First-principles data

compound  case  method  remark  result
In2O3 with an amorphous structure  O atom (of a hydroxyl; neighbours In at 2.17 Å (which has 6 O), In at 2.35 Å (6 O); H at 0.995 Å; 0.99 Å from the defect) at interstitial H (charge +1; as a hydroxyl; nearest metals In at 2.4 Å, In at 2.4 Å, In at 2.8 Å, In at 2.9 Å and In at 3.3 Å), 1 eV smearing, energy calibration from the experimental ZnO peak position  r²SCAN with a full core hole  such values missed their lab check; a learned potential made the glass  O K-edge onset energy (σ = 0.25 Mb) 532.54 eV; centre of gravity of the oxygen K-edge X-ray absorption spectrum over 528–548 eV 539.12 eV; 1st peak energy in O K-XANES (of 4 peaks) 534.0 eV; O K-edge absorption peak energy (2nd of 4 peaks) 537.2 eV; position of the 3rd of 4 oxygen K-edge X-ray absorption peaks 538.7 eV; position of the 4th of 4 absorption peaks at the O K edge 545.4 eV
In adatom on free-standing single-layer 1T-PtSe2 with a V_Pt monovacancy  -  rev-vdW-DF2 on r²SCAN+rVV10 geometries  the same calculation in r2SCAN+rVV10 missed its lab check; may not be converged  saddle-point energy for permeation relative to the free atom -1.26 eV; transition-state energy of through-layer migration, adatom on the pristine layer as reference 0.40 eV
gas-phase elimination of an atomic chlorine anion from TiCl3(NSi2H6)⁻ to leave TiCl2(NSi2H6)  -  ωB97M-V//ωB97X-D3(BJ)  not checked against measurements  dissociation energy D_0 3.04 eV
a-Al2O3 slab with 7.2 surface OH per nm²  reaction O-H* + Mo(MeCp)(CO)2(NO) → O-Mo(CO)2(NO)* + MeCpH (Mo(MeCp)(CO)2(NO) = dicarbonyl(methylcyclopentadienyl)(nitrosyl)molybdenum) at a full inhibitor layer of acetylacetone (enol) (bound by Hacac + OH* → C5H7O2* + H2O; 3.6 per nm²), 1.11 nm² surface unit cell  rev-vdW-DF2//r²SCAN+rVV10  not checked against measurements; a surface atom is drawn up, over an unknown barrier; one patch of a glass that a learned potential made; the slab has a lower form  ΔEr for forming the adsorbed products from the non-interacting reactants 2.03 eV; reaction energy to the fully separated products, referenced to the separated reactants 1.59 eV
amorphous 2:3:1 indium-gallium-zinc oxide  O atom (bonded to 2 Ga and 1 Zn at 1.84 to 1.87 Å), defect-free quenched configuration #2  r²SCAN  such values missed their lab check; a learned potential made the glass  nuclear quadrupole coupling constant C_Q of ¹⁷O 5.57 MHz; electric field gradient asymmetry parameter 0.45
reaction Ru(Me-amd)(CO)2* → Ru(Me-amd)(CO)* + CO* on Ru(0001)  Me-amd: N,N'-dimethylacetamidinate  optB88-vdW//rev-vdW-DF2  this method puts whole depositions too far uphill  ΔE of reaction with adsorbates at infinite separation -0.08 eV
mixed H/Br-terminated Si(111), made from the one-H-per-top-Si-atom surface by replacing 5.2 H per nm² with Br  surface unit cell of 1.15 nm²  rev-vdW-DF2//r²SCAN+rVV10  r2SCAN+rVV10 missed its lab check on level shifts  shift of the vacuum level from the unmodified surface, relative to the potential deep in the slab 0.63 eV
atomic Cl adsorbed on 4H-SiC(0001), with one H on each top Si atom  at an adsorbate coverage of 1.02 per square nanometre  RPBE-D3//r²SCAN+rVV10  not checked against measurements; at best metastable, as a reacted form is lower in r2SCAN+rVV10; a bond of the surface opens  binding energy to the surface (negative if bound) -0.01 eV; binding energy relative to ½ Cl2 (negative = more stable than ½ Cl2) 1.28 eV
one Fe atom on free-standing monolayer 1H-MoSe2 with O in place of one Se of the upper face  -  rev-vdW-DF2 on r²SCAN+rVV10 geometries  not checked against measurements; assumes that the spin changes freely  through-sheet diffusion barrier from above, starting at the landing site 0.83 eV; crossing barrier from the lower face to the upper face, with the landed adatom as initial state 0.91 eV
octafluorocyclobutane adsorbed on bare Ge(100), with buckled dimers (p(2×2))  molecular adsorption, coverage 0.78 nm⁻²  ωB97M-V//r²SCAN+rVV10  the same calculation in r2SCAN+rVV10 missed its lab check  binding energy to the surface (negative if bound) -0.46 eV
amorphous Si3N4 surface with 4.3 NH2 nm⁻² and 4.3 NH nm⁻²  reaction N-H* + Ru(EtCp)2 → N-Ru(EtCp)* + EtCpH (Ru(EtCp)2 = bis(ethylcyclopentadienyl)ruthenium) at a full inhibitor layer of methanesulfonic acid (bound by MeSO3H + NH2* → CH3SO3* + NH3; 3.4 per nm²), less one molecule per cell,, 1.16 nm² surface unit cell  optB88-vdW//r²SCAN+rVV10  not checked against measurements; its edge-sharing tetrahedra may be unusually reactive; one patch of a glass that a learned potential made; the separated products may be too high; the slab has a lower form  reaction energy to the fully separated products, referenced to the separated reactants 2.09 eV
H interstitial in amorphous In-Ga-Zn-O (In:Ga:Zn = 5:1:3)  site average, EF at the conduction-band edge, referenced to ½H2  r²SCAN  a learned potential made the glass; not checked against measurements  E_f (q = +1) -1.18 eV; formation energy of the defect with charge -1 (non-hydride configurations excluded at charge -1) 1.54 eV